Calculated properties

formula	space group	system	method	Eg (HSE06 starting point for G₀W₀) [eV]
spinel MnFe2O4	Fd-3m	start: HSE06	DFT (HSE06)	1.63
CdNi₂O₃	P3̄m1, trigonal	start: HSE06	DFT (HSE06)	2.48
CoCl (cobalt monochloride)	P6₃/mmc, hexagonal	start: HSE06	DFT (HSE06)	1.76
CrO2H	R-3m	start: HSE06	DFT (HSE06)	4.81
AgNiF₃	C2/m, monoclinic	start: HSE06	DFT (HSE06)	2.89
KCrF₃ (potassium chromium trifluoride)	I4/mcm, tetragonal	start: HSE06	DFT (HSE06)	3.43
FeTaO₄ (iron(III) tantalate)	I4₁md, tetragonal	-	DFT (HSE06)	3.49
Mn₂FeO₃	C2/m, monoclinic	start: HSE06	DFT (HSE06)	2.15
CrSbO₄ (chromium antimonate)	Cmmm, orthorhombic	-	DFT (HSE06)	2.98
VSbO₄ (vanadium antimonate)	I4₁md, tetragonal	start: HSE06	DFT (HSE06)	1.79
LiCoFeO3	C2/m	start: HSE06	DFT (HSE06)	2.57
KCrSe2	R-3m	start: HSE06	DFT (HSE06)	1.63